## Li3Ag2F5 in I4/mmm, at 1.5 GPa
GGA-PBEsol results
change in volume: -2.029 %

## Si6CGe5 in P3m1, at 6 GPa
GGA-PBE results
change in volume: -6.238 %

## AlB3N4 in R3m, at 1.5 GPa
rVV10 results
change in volume: -4.384 %

## Sn2Si3Ge4C in P3m1, at 8 GPa
GGA-PBE results
change in volume: -9.641 %

## Nb4Ta3ZrN8 in P3m1, at 9 GPa
r²SCAN results
change in volume: -2.543 %

## CdPbTe2 in P3m1, at 1.5 GPa
LDA results
change in volume: -4.098 %

## T-phase bismuth iron oxide, at 2 GPa
rev-vdW-DF2 results
change in volume: -2.265 %

## hcp elemental cadmium, at 4 GPa
GGA-PBEsol results
change in volume: -5.595 %

## Cu5W in P6322, at 6 GPa
r²SCAN results
change in volume: -2.926 %

## MoRuHfN3 in I4mm, at 8 GPa
GGA-PBEsol results
change in volume: -3.201 %

## GaCu2ScO4 in P-3m1, at 12 GPa
GGA-PBEsol results
change in volume: -6.930 %

## In2PI in P3m1, at 1.5 GPa
PBE+D3(BJ) results
change in volume: -5.014 %

## ReWO6 in P4/mmm, at 5 GPa
GGA-PBE results
change in volume: -2.006 %

## PbCdZnO3 in P4mm, at 6 GPa
r2SCAN+rVV10 results
change in volume: -11.30 %

## VFeSr2O6 in P4/mmm, at 4 GPa
GGA-PBEsol results
change in volume: -2.144 %

## ZnNaCO3F in P-6m2, at 2 GPa
r²SCAN results
change in volume: -2.157 %

## WSSe in R3m, at 1 GPa
PBE+D3(BJ) results
change in volume: -1.804 %

## Cd2SSe in P3m1, at 0.5 GPa
GGA-PBEsol results
change in volume: -0.849 %

## PbSiS4 in I-4, at 3 GPa
GGA-PBEsol results
change in volume: -12.55 %

## V2CO in R-3m, at 1.5 GPa
GGA-PBEsol results
change in volume: -0.545 %

## Re2Ta2SeTe7 in P3m1, at 4.5 GPa
r2SCAN+rVV10 results
change in volume: -8.548 %

## InNaCs2I6 in P4/mmm, at 1.5 GPa
GGA-PBEsol results
change in volume: -8.280 %

## 4H-Ge in P63/mmc, at 1.5 GPa
GGA-PBE results
change in volume: -2.308 %

## Al12AgNiRh2 in I4/mmm, at 8 GPa
GGA-PBEsol results
change in volume: -5.970 %

## Hf3Ta2Se8Te2 in P3m1, at 1 GPa
r2SCAN+D3(BJ) results
change in volume: -2.845 %

## PbSnNa2I6 in P4/mmm, at 1.5 GPa
GGA-PBEsol results
change in volume: -6.939 %

## Cd3B2Pb3C2 in P-6m2, at 4 GPa
GGA-PBE results
change in volume: -5.349 %

## SrK2H2Br2 in P4/mmm, at 4 GPa
r2SCAN+D3(BJ) results
change in volume: -18.35 %

## WC-type niobium(III) nitride in P-6m2, at 10 GPa
GGA-PBE results
change in volume: -2.952 %

## 2H-copper aluminum dioxide, at 15 GPa
GGA-PBEsol results
change in volume: -7.162 %

## Nb2MgPbSr2O9 in P-3m1, at 10 GPa
GGA-PBE results
change in volume: -6.137 %

## Zr4CAs4 in I4/mmm, at 1 GPa
GGA-PBEsol results
change in volume: -1.180 %